DFT results

r²SCAN+rVV10 run on caesium nitrate (CsNO3) (space group No. 167), (01-12) surface finished: E_surf = 0.14 J/m2